Calculated properties

At the r²SCAN level, La1 N4 Y3 (P2/c, monoclinic) shows an occupation n_5d per La atom of 1.5, a barycentre of the filled part of the La 5d band referenced to the valence band edge Ev of -1.83 eV, an occupation n_4f per La atom of 0.2, a barycentre of the filled part of the La 4f band referenced to the valence band edge Ev of -1.20 eV, an occupation n_4d per Y atom of 1.5 and a barycentre of the filled part of the Y 4d band referenced to the valence band edge Ev of -1.77 eV.
At the r2SCAN+rVV10 level, RbSnICl2 (P21/m) shows an average Bader volume per Rb atom of 28.5 Å^3, an average Bader volume per Sn atom of 27.0 Å^3, an average Bader volume per I atom of 49.5 Å^3 and an average Bader volume per Cl atom of 34.2 Å^3.